When an orthorhombic (Pca2_1) HfO2(001) ferroelectric capacitor with Ti-terminated TiN(111) electrodes at zero bias (4 cation planes thick, rock-salt TiN strained to fit the film, abrupt single-domain model, polarization counted from cubic fluorite, at the interface that the polarization points away from) is calculated with r²SCAN+rVV10 (remark: not checked against measurements), the density of atomic contacts across the interface between film-side O and electrode-side Ti is 22.9 per nm², the shortest O(film)–Ti(electrode) distance is 2.06 Å, the interatomic distance averaged over O(film)···Ti(electrode) contacts is 2.16 Å, the density of atomic contacts across the interface between film-side Hf and electrode-side Ti is 26.7 per nm², the shortest Hf(film)–Ti(electrode) distance is 2.90 Å and the interatomic distance averaged over Hf(film)···Ti(electrode) contacts is 3.42 Å.
When an orthorhombic (Pca2_1) Hf0.5Zr0.5O2(111) ferroelectric capacitor with Ti(0001) electrodes at zero bias (6 cation planes thick, ordered alloy, hcp Ti strained to fit the film, abrupt single-domain model, polarization counted from cubic fluorite, at the interface that the polarization points toward) is calculated with r²SCAN+rVV10 (remark: not checked against measurements; the electrode is strained by up to 7.9%; an electrode reconstructed), the density of atomic contacts across the interface between film-side O and electrode-side Ti is 22.1 per nm², the shortest O(film)–Ti(electrode) distance is 1.99 Å, the interatomic distance averaged over O(film)···Ti(electrode) contacts is 2.17 Å, the density of atomic contacts across the interface between film-side Zr and electrode-side Ti is 19.9 per nm², the shortest Zr(film)–Ti(electrode) distance is 2.84 Å and the interatomic distance averaged over Zr(film)···Ti(electrode) contacts is 3.21 Å.
We ran r²SCAN+rVV10 on an orthorhombic (Pca2_1) Hf0.5Zr0.5O2(001) ferroelectric capacitor with Ti-terminated TiB2(0001) electrodes at zero bias (8 cation planes thick, ordered alloy, AlB2-type TiB2 strained to fit the film, abrupt single-domain model, polarization counted from cubic fluorite, at the interface that the polarization points toward) (remark: not checked against measurements; the film reconstructed here) and found that its density of atomic contacts across the interface between film-side O and electrode-side Ti is 22.7 per nm², its shortest O(film)–Ti(electrode) distance is 1.99 Å, its interatomic distance averaged over O(film)···Ti(electrode) contacts is 2.21 Å, its density of atomic contacts across the interface between film-side Hf and electrode-side Ti is 13.9 per nm², its shortest Hf(film)–Ti(electrode) distance is 2.87 Å and its interatomic distance averaged over Hf(film)···Ti(electrode) contacts is 3.33 Å.
We ran r²SCAN+rVV10 on a shorted capacitor of tetragonal (P4mm) BaTiO3 (001) between TiN(001) electrodes (17 cation planes thick, ending in TiO2, rock-salt TiN strained to fit the film, abrupt single-domain model, at the interface that the polarization points toward) (remark: not checked against measurements; the electrode is strained by up to 6.1%) and found that its density of atomic contacts across the interface between film-side O and electrode-side Ti is 12.7 per nm², its shortest O(film)–Ti(electrode) distance is 2.01 Å, its interatomic distance averaged over O(film)···Ti(electrode) contacts is 2.01 Å, its density of atomic contacts across the interface between film-side Ti and electrode-side N is 6.4 per nm², its shortest Ti(film)–N(electrode) distance is 2.08 Å and its interatomic distance averaged over Ti(film)···N(electrode) contacts is 2.08 Å.
We ran r²SCAN+rVV10 on an orthorhombic (Pca2_1) Hf0.5Zr0.5O2(001) ferroelectric capacitor with Ti-terminated TiN(111) electrodes at zero bias (8 cation planes thick, ordered alloy, rock-salt TiN strained to fit the film, abrupt single-domain model, polarization counted from cubic fluorite, with 1/2 N added for each outermost cation at its top interface, polarized toward the top interface, at the interface that the polarization points away from) (remark: not checked against measurements) and found that its density of atomic contacts across the interface between film-side O and electrode-side Ti is 22.7 per nm², its shortest O(film)–Ti(electrode) distance is 2.07 Å, its interatomic distance averaged over O(film)···Ti(electrode) contacts is 2.16 Å, its density of atomic contacts across the interface between film-side Zr and electrode-side Ti is 13.9 per nm², its shortest Zr(film)–Ti(electrode) distance is 2.89 Å and its interatomic distance averaged over Zr(film)···Ti(electrode) contacts is 3.46 Å.
We ran r²SCAN+rVV10 on a short-circuited TiN(111)/Zn0.67Mg0.33O(0001)/TiN(111) capacitor with a wurtzite film and Ti-terminated electrodes (8 cation planes thick, ordered alloy with zigzag chains of the rarer cation, rock-salt TiN strained to fit the film, single domain, at the interface that the polarization points away from) (remark: not checked against measurements; the electrode is strained by up to 6.1%; an interface reacted) and found that its density of atomic contacts across the interface between film-side O and electrode-side Ti is 33.0 per nm², its shortest O(film)–Ti(electrode) distance is 2.14 Å, its interatomic distance averaged over O(film)···Ti(electrode) contacts is 2.14 Å, its density of atomic contacts across the interface between film-side Zn and electrode-side Ti is 14.7 per nm², its shortest Zn(film)–Ti(electrode) distance is 2.63 Å and its interatomic distance averaged over Zn(film)···Ti(electrode) contacts is 2.78 Å.